When Sr21B6N20 (space group P1) is calculated with r2SCAN, the ΔHf is -1.0 eV per atom.

We ran PBEsol on HIn2Se6Ta3 (space group P63/mcm) and found that its ΔHf is -0.7 eV per atom.

When ordered IrAsTe0.375Se0.625 (space group P1) is calculated with r2SCAN+rVV10, the ΔHf is -0.6 eV per atom.

When Ge2Hf2IrSc (space group Cmcm) is calculated with r2SCAN, the ΔHf is -0.9 eV per atom.